Calculated properties

Calculations on lone Zr atom on a substrate-free pristine InSe single layer with rev-vdW-DF2 on r2SCAN+rVV10 geometries (remark: not checked against measurements; may not be converged; the highest hop lies on one face, not in the crossing; a lower state that displaces an atom of the sheet isn't counted) yield a barrier to pass through the sheet from its deepest site of 1.80 eV.